{"compound": "monoclinic ZrO2", "space_group": "P21/c", "system": "Bi on Zr's site, charge 0, spin 1/2, about C1 symmetry, nucleus: O with 2 Zr at 2.03 to 2.14 Å and 1 Bi at 2.13 Å, 2.13 Å from the atom with the most spin", "method": "r2SCAN on HSE06 geometries", "remark": "this charge is never the stable one", "quadrupole coupling eQVzz/h of ¹⁷O [MHz]": -3.24, "net spin on the atom (in its Voronoi cell) [electrons]": 0.110}
{"compound": "alpha-aluminum(III) oxide", "system": "Re_Al, charge -1, spin 1/2, about C1 symmetry, nucleus: O with 3 Al at 1.81 to 1.93 Å and 1 Re at 2.09 Å, 2.09 Å from the atom with the most spin", "method": "r2SCAN on HSE06 geometries", "quadrupole coupling eQVzz/h of ¹⁷O [MHz]": 2.79, "net spin on the atom (in its Voronoi cell) [electrons]": 0.050}
{"compound": "rutile titanium(IV) oxide", "system": "Hᵢ–Al_Ti complex, charge +1, spin 1/2, about C1 symmetry, nucleus: O with 1 Al at 1.94 Å and 2 Ti at 2.14 to 2.16 Å, with the most spin", "method": "r2SCAN on HSE06 geometries", "quadrupole coupling eQVzz/h of ¹⁷O [MHz]": -12.2, "net spin on the atom (in its Voronoi cell) [electrons]": 0.780}
{"compound": "rocksalt magnesium monoxide", "system": "Fe_Mg, charge +2, spin 2, about D4h symmetry, nucleus: O with 1 Fe at 1.90 Å and 5 Mg at 2.14 to 2.39 Å, 1.9 Å from the atom with the most spin, mean of 4 alike", "method": "r2SCAN on HSE06 geometries", "quadrupole coupling eQVzz/h of ¹⁷O [MHz]": -4.81, "net spin on the atom (in its Voronoi cell) [electrons]": 0.046}
{"compound": "zircon-type hafnium(IV) silicate", "system": "Si_Hf–N_O complex, charge -2, spin 1/2, about C1 symmetry, nucleus: O with 1 Si at 1.60 Å and 1 Hf at 2.11 Å, 2.5 Å from the atom with the most spin", "method": "r2SCAN on HSE06 geometries", "quadrupole coupling eQVzz/h of ¹⁷O [MHz]": -2.33, "net spin on the atom (in its Voronoi cell) [electrons]": 0.051}
{"compound": "monoclinic hafnium(IV) oxide", "system": "Re_Hf, charge +2, spin 1/2, about C1 symmetry, nucleus: O with 1 Re at 2.02 Å and 3 Hf at 2.22 to 2.35 Å, 2.02 Å from the atom with the most spin", "method": "r2SCAN on HSE06 geometries", "quadrupole coupling eQVzz/h of ¹⁷O [MHz]": -4.63, "net spin on the atom (in its Voronoi cell) [electrons]": 0.052}
{"compound": "wurtzite ZnO", "space_group": "P63mc", "system": "Na on Zn's site next to S on O's site, charge 0, spin 1/2, about C3v symmetry, nucleus: O with 4 Zn at 1.96 to 1.98 Å, 3.21 Å from the atom with the most spin, mean of 3 alike", "method": "PBEsol on HSE06 geometries", "remark": "this charge is never the stable one; not a gapped ground state in this method; the sign means little, as η is near 1", "quadrupole coupling eQVzz/h of ¹⁷O [MHz]": -0.72}
{"compound": "bixbyite diindium trioxide", "space_group": "#206", "system": "Ti_In–N_O complex, charge +1, spin 1/2, on the In site with 6 O at a mean 2.19 Å, about C1 symmetry, nucleus: O with 4 In at 2.14 to 2.23 Å, 2.87 Å from the atom with the most spin", "method": "r2SCAN on HSE06 geometries", "remark": "this charge is never the stable one", "quadrupole coupling eQVzz/h of ¹⁷O [MHz]": 1.16, "net spin on the atom (in its Voronoi cell) [electrons]": 0.033}
{"compound": "cubic yttrium sesquioxide", "space_group": "#206", "system": "Cu_Y, charge -1, spin 1/2, on the Y site with 6 O at a mean 2.28 Å, about C1 symmetry, nucleus: O with 1 Cu at 2.13 Å and 3 Y at 2.24 to 2.34 Å, 2.13 Å from the atom with the most spin", "method": "r2SCAN on HSE06 geometries", "quadrupole coupling eQVzz/h of ¹⁷O [MHz]": -2.97, "net spin on the atom (in its Voronoi cell) [electrons]": 0.103}
{"compound": "ordered Hf₀.₅Zr₀.₅O₂", "space_group": "#7", "system": "S_O, polar orthorhombic phase, Hf and Zr in alternate (001) planes, charge +1, spin 1/2, on the O site with 2 Hf and 1 Zr at a mean 2.11 Å, about C1 symmetry, nucleus: O with 2 Hf at 2.07 to 2.20 Å and 1 Zr at 2.17 Å, 2.6 Å from the atom with the most spin", "method": "HSE06", "remark": "this charge is never the stable one; the sign means little, as η is near 1", "quadrupole coupling eQVzz/h of ¹⁷O [MHz]": -1.05, "field-gradient asymmetry η": 0.99}
{"compound": "zircon (ZrSiO₄)", "system": "Hᵢ–P_Si complex, charge -1, spin 1/2, about C1 symmetry, nucleus: O with 1 Si at 1.61 Å and 2 Zr at 2.19 to 2.23 Å, 2.23 Å from the atom with the most spin", "method": "HSE06", "remark": "this charge is never the stable one; the sign means little, as η is near 1", "quadrupole coupling eQVzz/h of ¹⁷O [MHz]": -2.78, "field-gradient asymmetry η": 0.91}
{"compound": "beta-Ga2O3", "space_group": "C2/m", "system": "Li on Ga's site next to interstitial H, charge +1, spin 1, on the Ga site with 4 O at a mean 1.84 Å, about Cs symmetry, nucleus: O with 3 Ga at 1.85 to 2.01 Å, 2.44 Å from the atom with the most spin, mean of 2 alike", "method": "r2SCAN on HSE06 geometries", "quadrupole coupling eQVzz/h of ¹⁷O [MHz]": 2.15, "net spin on the atom (in its Voronoi cell) [electrons]": 0.192}